Simulation summary

| Compound | Space group | System | Theory | Result | expt. |
|---|---|---|---|---|---|
| As₂Ca₄GaNaTe₃ | P2₁/c | - | r2SCAN+rVV10 | mass density 4.25 g/cc; decomposition energy ΔE_d (compound minus competing phases) 31 meV/atom; cohesive energy 3.85 eV atom⁻¹ | - |
| orthorhombic O₅V₂ | Pmmn | - | r2SCAN+U | mass density 3.38 g/cc | density = 3.35 g/cm³ (orthorhombic) |
| Cr2GeO6 | Cmmm | - | r2SCAN meta-GGA | formation energy from the elements -2.05 eV atom⁻¹ | - |
| BBr₇F₄GaRb₇ | R3m | - | G0W0 with the Bethe-Salpeter equation (from r2SCAN) | computed optical band gap (G0W0-BSE) 5.29 eV; energy of the lowest-lying direct excitonic state at the G₀W₀+BSE level 5.29 eV; computed E_b of the optical-gap exciton 1.27 eV | - |
| (112̄0)-oriented BaCaMgO₈Si₂Sr surface | P3m1 | - | r2SCAN meta-GGA | ionisation energy 5.97 eV | - |
| TaRh2 | Pnma | (013) surface | RPBE | RPBE ΔE_ads(*H) -0.59 eV; RPBE ΔE_ads(*S) -2.32 eV; DFT-RPBE ΔΔE_ads(H − S) 1.73 eV | - |
| AsBO₃ | R3c | - | HSE06 hybrid DFT | computed electronic band gap 5.62 eV | - |
| strontium calcium cadmium fluoride (SrCaCdF₆) | Imm2 | - | HSE06 hybrid DFT | computed E_g (direct) 7.17 eV; computed E_g^SOC 7.07 eV | - |
| potassium scandium telluride (K₃Sc₄Te₈) | P6₃/mmc | (101̄0) face | r2SCAN+rVV10 | specific surface energy 0.49 J/m^2 | - |
| O₇Sb₂Si₂ | P1̄ | - | r2SCAN meta-GGA | electronic part of the relative permittivity (ε_el) 3.40; frequency of the lowest Γ-point optical mode 68 cm⁻¹; highest phonon frequency at Γ with the non-analytical term correction 1173 cm⁻¹ | - |
| TaO(PO4) | Pnma | - | r2SCAN meta-GGA | rigidity modulus 52 GPa; Young's modulus 127 GPa | - |
| scandium silicide (ScSi) | I4₁/amd | - | r2SCAN meta-GGA | average energy of a set of vacancies 1.87 eV | - |
| (100)-oriented A15 GeNb₃ surface | - | - | r2SCAN meta-GGA | specific surface energy 2.18 J/m^2 | - |
| La₄O₁₂TaVZn₂ | P1̄ | - | HSE06 hybrid DFT | computed E_g (direct) 3.11 eV; computed E_g^SOC 3.11 eV | - |
| WC-type NV | P6̄m2 | - | DFT-LDA | magnetic moment 0.00 μB per atom | - |
| iron nickel silicide (Fe₃Ni₂Si₃) | P6₃/mcm | - | r2SCAN meta-GGA | mass density 6.81 g/cc; decomposition energy ΔE_d (compound minus competing phases) 17 meV/atom; cohesive energy 5.01 eV atom⁻¹; Fermi-level density of states 0.33 per eV per atom | - |
| Al₂Hg₃Li₂Mg₂S₉ | P1 | - | HSE06 hybrid DFT | computed electronic band gap 2.89 eV | - |
| CCaN₁₃Si₈Y₃ | P3 | - | r2SCAN meta-GGA | rigidity modulus 107 GPa; Young's modulus 267 GPa | - |
| ThZr2O6 | C2/m | (10-1) surface, against: GaN | r2SCAN meta-GGA | IE (semilocal DFT) 6.95 eV; electron affinity E_ea calculated with a semilocal XC functional 1.89 eV | - |
| K-Na compound K₇Na | Fm3̄m | - | r2SCAN meta-GGA | formation energy from the elements 0.02 eV atom⁻¹ | - |
| (001)-oriented HfN₄SiZr surface | Imma | - | r2SCAN meta-GGA | specific surface energy 1.41 J/m^2 | - |
| niobium vanadium oxide (NbVO₅) | P4/n | - | r2SCAN meta-GGA | rigidity modulus 47 GPa; Young's modulus 102 GPa | - |
| Pt-Ag-Au compound Pt₄AgAu | C2/m | - | r2SCAN meta-GGA | mass density 18.83 g/cc; decomposition energy ΔE_d (compound minus competing phases) 24 meV/atom; cohesive energy 4.84 eV atom⁻¹; Fermi-level density of states 1.15 per eV per atom | - |
| silver aluminum sulfide (Ag₃Al₅S₉) | Cc | - | DD-r2SCANH with spin-orbit coupling | difference between the lowest direct and fundamental band gaps (E_dir − E_g) in DD-r2SCANH 0.02 eV | - |